Q: What does PBEsol on HSE06 geometries give for Ga on Al's site next to Li on Al's site in wurtzite AlN in P63mc (charge 0, spin 1, about Cs symmetry, nucleus: Al with 4 N at 1.87 to 1.92 Å, 1.92 Å from the atom with the most spin) (remark: the isotropic part lacks core polarization)?
A: The isotropic hyperfine parameter a for ²⁷Al is -9.09 MHz and the ²⁷Al dipolar hyperfine coupling b (A$_∥$ = a$_{iso}$ + 2b) is 0.52 MHz.